Ag$_2$CdSnSe$_2$S$_2$ [No. 5] by HSE06 -> computed direct gap E$_g$^dir 1.00 eV
Ba2Pd(AsO4)2 [C2/m] by HSE06 -> computed direct gap E$_g$^dir 3.67 eV